At the r2SCAN ΔSCF on r2SCAN+rVV10 geometries level, a surface Hf atom (bonded to 3 F and 4 O; 2.7 Å below the surface's top heavy atom; one of 3 alike) of fluorinated monoclinic HfO2(-111) surface (18.3 F/nm²) (remark: its lab check passed, but had no case like this; the surface is metastable, as it has a lower form; its calibration, in a metal, may not carry over; less sure for a transition metal in a compound) shows a binding energy E_b of the hafnium 4f7/2 level with respect to the vacuum level on a scale anchored to one measured peak of 24.60 eV.